DFT results

At the PBEsol with a finer k-mesh on r²SCAN+rVV10 geometries level, a short-circuited Mo(110)/HfO2(001)/Mo(110) capacitor with a polar Pca2_1 film (8 cation planes thick, bcc Mo strained to fit the film, abrupt single-domain model, polarization counted from cubic fluorite, with 1/2 O added and 1/2 H added for each outermost cation at its top interface, polarized away from the top interface) (remark: the same calculation in HSE06 missed its lab check) shows an electron barrier (interface that the polarization points away from) of 1.64 eV, an electron barrier (interface that the polarization points toward) of 2.10 eV, a hole barrier (interface that the polarization points away from) of 2.75 eV and a hole barrier (interface that the polarization points toward) of 2.30 eV.